Relaxed structures from a DFT study of Al on Si's site next to interstitial F in SiO2 (P3221)

They can include metastable forms, forms that only their symmetry keeps from distorting, and reference structures, such as a clean host or a free molecule. Many lattices were held, and may come from another functional. Learned potentials proposed many of the starting structures, and made any amorphous part.

A supercell with the defect (1 Al, 1 F, 48 O and 23 Si atoms, charge -1, net moment 1 μB), relaxed in r2SCAN:
73
Lattice="0 -8.5203 -5.416 0 8.5203 -5.416 9.8384 0 -5.416" pbc="T T T"
O 8.249 0.572 -13.74
O 6.279 -1.102 -13.307
O 8.798 3.087 -13.261
Si 9.789 -4.242 -12.641
Si 7.238 -0.012 -12.624
Si 9.7 4.243 -12.6
O 8.797 -3.117 -12.045
O 6.33 1.161 -11.995
O 8.728 5.375 -11.993
O 5.705 3.648 -11.488
O 8.126 -0.657 -11.433
O 3.189 -0.461 -11.395
Si 8.671 -2.051 -10.836
Si 3.709 -1.894 -10.835
Si 6.226 2.273 -10.823
Si 8.676 6.508 -10.84
O 5.222 -1.744 -10.259
O 2.784 2.41 -10.266
O 7.684 2.536 -10.182
O 7.65 -6.081 -10.11
O 7.64 -2.604 -9.72
O 0.309 1.734 -9.686
O 5.228 1.742 -9.676
O 7.664 6.058 -9.675
O 2.808 -2.331 -9.56
Si 6.188 -2.289 -9.083
Si 8.704 1.973 -9.062
Si 8.699 -6.558 -9.003
Si 1.313 -2.2 -9.004
Si 3.745 1.932 -9.046
Si 6.184 6.277 -9.044
O 3.248 0.491 -8.482
O 5.631 -3.642 -8.408
O 5.618 4.933 -8.443
O 0.927 -3.604 -8.333
O 8.067 0.689 -8.337
O 9.02 3.106 -7.979
O 6.307 -1.187 -7.911
O 3.69 2.975 -7.858
O 3.804 -5.426 -7.835
O 1.25 -1.074 -7.847
Si 2.299 0.008 -7.271
Si 4.738 -4.268 -7.218
Si 7.168 -0.026 -7.196
Al 4.549 4.32 -7.249
F 6.881 3.149 -6.876
O 1.301 -7.319 -6.667
O 1.43 1.223 -6.674
O 3.807 -3.13 -6.555
O 3.57 5.566 -6.588
O 6.142 0.926 -6.416
O 3.183 -0.627 -6.079
O 8.203 -0.638 -6.11
O 0.804 -4.835 -5.989
O 0.747 3.646 -5.972
O 5.346 3.706 -5.72
Si 6.233 2.279 -5.486
Si 1.3 -6.267 -5.435
Si 3.753 -1.982 -5.417
Si 1.302 2.232 -5.426
O 5.218 -1.693 -4.82
O 0.308 6.715 -4.788
O 0.267 -1.807 -4.723
O 2.725 2.485 -4.726
O 0.258 1.579 -4.372
O 2.758 -2.475 -4.239
O 5.234 1.771 -4.237
Si 1.308 -2.265 -3.57
Si 3.784 1.986 -3.605
O 3.248 0.598 -2.973
O 0.819 -3.652 -2.91
O 1.36 -1.126 -2.425
Si 2.284 0.042 -1.803

A supercell with the defect (1 Al, 1 F, 48 O and 23 Si atoms, charge -1, net moment 1 μB), relaxed in HSE06:
73
Lattice="0 -8.5203 -5.416 0 8.5203 -5.416 9.8384 0 -5.416" pbc="T T T"
O 8.254 0.581 -13.729
O 6.29 -1.096 -13.315
O 8.809 3.092 -13.267
Si 9.793 -4.241 -12.643
Si 7.244 -0.014 -12.623
Si 9.707 4.242 -12.601
O 8.811 -3.12 -12.034
O 6.337 1.151 -11.987
O 8.735 5.365 -11.986
O 5.711 3.635 -11.5
O 8.13 -0.667 -11.44
O 3.195 -0.468 -11.4
Si 8.67 -2.054 -10.834
Si 3.708 -1.898 -10.836
Si 6.224 2.266 -10.826
Si 8.673 6.503 -10.843
O 2.767 2.404 -10.254
O 5.213 -1.746 -10.249
O 7.672 2.534 -10.176
O 7.63 -6.081 -10.089
O 7.632 -2.603 -9.729
O 0.289 1.732 -9.7
O 5.214 1.742 -9.69
O 7.65 6.061 -9.691
O 2.796 -2.332 -9.573
Si 6.188 -2.281 -9.083
Si 8.702 1.985 -9.063
Si 8.693 -6.555 -9.001
Si 1.309 -2.196 -9.005
Si 3.742 1.935 -9.047
Si 6.181 6.283 -9.046
O 3.255 0.5 -8.471
O 5.64 -3.627 -8.397
O 5.628 4.942 -8.438
O 0.934 -3.594 -8.321
O 8.078 0.704 -8.328
O 9.016 3.125 -7.994
O 6.321 -1.172 -7.925
O 1.256 -1.063 -7.86
O 3.703 2.982 -7.867
O 3.818 -5.417 -7.849
Si 2.304 0.006 -7.27
Al 4.555 4.324 -7.255
Si 4.748 -4.268 -7.22
Si 7.181 -0.023 -7.2
F 6.861 3.157 -6.848
O 1.305 -7.331 -6.66
O 1.44 1.213 -6.662
O 3.582 5.564 -6.586
O 3.818 -3.142 -6.546
O 6.159 0.922 -6.412
O 3.184 -0.644 -6.09
O 8.212 -0.649 -6.124
O 0.804 -4.85 -6
O 0.755 3.637 -5.984
O 5.336 3.702 -5.711
Si 6.228 2.27 -5.48
Si 1.292 -6.277 -5.436
Si 3.749 -1.991 -5.417
Si 1.3 2.228 -5.425
O 5.202 -1.692 -4.807
O 0.294 6.71 -4.778
O 0.255 -1.803 -4.709
O 2.715 2.483 -4.715
O 0.247 1.589 -4.379
O 2.744 -2.481 -4.253
O 5.218 1.756 -4.252
Si 1.306 -2.261 -3.57
Si 3.782 1.987 -3.606
O 3.251 0.607 -2.962
O 0.82 -3.643 -2.904
O 1.374 -1.124 -2.431
Si 2.291 0.04 -1.801

A supercell with the defect (1 Al, 1 F, 48 O and 23 Si atoms, charge -1, net moment 1 μB), relaxed in PBEsol:
73
Lattice="0 -8.5203 -5.416 0 8.5203 -5.416 9.8384 0 -5.416" pbc="T T T"
O 8.243 0.551 -13.762
O 6.264 -1.123 -13.286
O 8.784 3.072 -13.239
Si 9.775 -4.244 -12.636
Si 7.229 -0.013 -12.627
Si 9.696 4.244 -12.601
O 8.785 -3.099 -12.058
O 6.313 1.173 -12.012
O 8.717 5.392 -12.011
O 5.701 3.665 -11.468
O 8.126 -0.631 -11.416
O 3.186 -0.445 -11.376
Si 8.677 -2.037 -10.833
Si 3.71 -1.895 -10.835
Si 6.227 2.276 -10.82
Si 8.675 6.516 -10.837
O 5.235 -1.737 -10.27
O 2.807 2.42 -10.286
O 7.701 2.543 -10.193
O 7.672 -6.062 -10.128
O 7.66 -2.602 -9.7
O 0.329 1.727 -9.671
O 5.244 1.727 -9.655
O 7.68 6.039 -9.657
O 2.822 -2.353 -9.547
Si 6.189 -2.292 -9.08
Si 8.707 1.958 -9.061
Si 8.703 -6.563 -9.004
Si 1.312 -2.215 -9.006
Si 3.745 1.926 -9.043
Si 6.182 6.264 -9.046
O 3.235 0.469 -8.502
O 5.594 4.909 -8.474
O 5.64 -3.664 -8.42
O 0.903 -3.641 -8.368
O 8.071 0.647 -8.367
O 6.279 -1.196 -7.887
O 8.986 3.073 -7.933
O 3.791 -5.435 -7.824
O 1.238 -1.104 -7.823
O 3.666 2.96 -7.84
Si 2.288 0.004 -7.272
Si 4.734 -4.268 -7.217
Si 7.157 -0.022 -7.198
Al 4.546 4.309 -7.24
F 6.888 3.224 -6.871
O 1.289 -7.306 -6.683
O 1.403 1.227 -6.691
O 3.794 -3.115 -6.574
O 3.557 5.575 -6.607
O 6.133 0.97 -6.451
O 3.184 -0.601 -6.062
O 8.188 -0.614 -6.086
O 0.806 -4.813 -5.974
O 0.753 3.667 -5.959
O 5.323 3.71 -5.703
Si 6.232 2.306 -5.484
Si 1.307 -6.26 -5.436
Si 3.762 -1.971 -5.419
Si 1.312 2.239 -5.43
O 5.242 -1.674 -4.84
O 0.322 6.733 -4.803
O 0.29 -1.79 -4.739
O 2.753 2.487 -4.749
O 0.284 1.582 -4.35
O 2.781 -2.482 -4.226
O 5.265 1.754 -4.217
Si 1.317 -2.269 -3.571
Si 3.797 1.978 -3.607
O 3.253 0.578 -2.985
O 0.818 -3.672 -2.931
O 1.346 -1.136 -2.409
Si 2.282 0.042 -1.801

A supercell with the defect (1 Al, 1 F, 48 O and 23 Si atoms, charge -1, net moment 1 μB), relaxed in RPBE:
73
Lattice="0 -8.5203 -5.416 0 8.5203 -5.416 9.8384 0 -5.416" pbc="T T T"
O 8.231 0.539 -13.776
O 6.245 -1.133 -13.27
O 8.758 3.068 -13.227
Si 9.78 -4.244 -12.64
Si 7.217 -0.013 -12.625
Si 9.682 4.246 -12.602
O 8.781 -3.09 -12.078
O 6.296 1.181 -12.015
O 8.701 5.404 -12.022
O 5.7 3.683 -11.451
O 8.125 -0.617 -11.407
O 3.194 -0.433 -11.372
Si 8.684 -2.032 -10.838
Si 3.72 -1.892 -10.838
Si 6.231 2.284 -10.812
Si 8.68 6.526 -10.835
O 5.257 -1.734 -10.282
O 2.82 2.429 -10.292
O 7.716 2.554 -10.198
O 7.683 -6.052 -10.145
O 7.68 -2.616 -9.693
O 0.338 1.726 -9.657
O 5.26 1.725 -9.635
O 7.695 6.036 -9.642
O 2.841 -2.363 -9.54
Si 6.2 -2.302 -9.079
Si 8.717 1.949 -9.063
Si 8.699 -6.564 -9.004
Si 1.323 -2.222 -9.01
Si 3.748 1.923 -9.038
Si 6.183 6.263 -9.049
O 3.241 0.457 -8.502
O 5.581 4.9 -8.501
O 0.914 -3.659 -8.384
O 5.647 -3.682 -8.424
O 8.072 0.628 -8.382
O 6.273 -1.209 -7.876
O 8.996 3.056 -7.922
O 3.78 -5.443 -7.813
O 1.231 -1.115 -7.817
O 3.647 2.957 -7.829
Si 2.281 0.004 -7.269
Si 4.73 -4.267 -7.214
Si 7.153 -0.023 -7.198
Al 4.54 4.311 -7.247
F 6.865 3.248 -6.888
O 1.277 -7.303 -6.683
O 1.386 1.236 -6.707
O 3.782 -3.104 -6.585
O 3.548 5.584 -6.617
O 6.116 0.976 -6.465
O 8.19 -0.592 -6.069
O 0.813 -4.794 -5.962
O 3.176 -0.584 -6.043
O 0.746 3.68 -5.95
O 5.31 3.719 -5.686
Si 6.226 2.306 -5.478
Si 1.311 -6.252 -5.431
Si 3.764 -1.964 -5.416
Si 1.314 2.244 -5.434
O 5.255 -1.659 -4.853
O 0.307 -1.779 -4.755
O 2.765 2.496 -4.76
O 0.339 6.74 -4.816
O 0.299 1.565 -4.347
O 2.794 -2.491 -4.212
O 5.276 1.737 -4.199
Si 1.317 -2.274 -3.571
Si 3.796 1.971 -3.604
O 3.243 0.562 -2.997
O 0.809 -3.687 -2.945
O 1.325 -1.144 -2.396
Si 2.273 0.039 -1.798
